DFT results

| Crystal | Space group | Case | Method | Local magnetic moment on the solute atom [μB] | Defect-induced change in total magnetic moment [μB] |
|---|---|---|---|---|---|
| hcp Co | P63/mmc | Sc on Co's site | DFT (PBEsol) | -0.2 | -4.0 |
| nickel | - | Cr(Ni) | RPBE | -2.2 | -5.4 |
| bcc iron | Im-3m, cubic | Ru(Fe) | RPBE | 0.3 | -0.7 |
| gold | - | nearest-neighbor W(Au)–Va(Au) pair, ground-state configuration along the migration path | r2SCAN meta-GGA | 1.7 | 2.9 |
| Ag | Fm-3m | Ru on Ag's site | RPBE | 0.0 | 0.0 |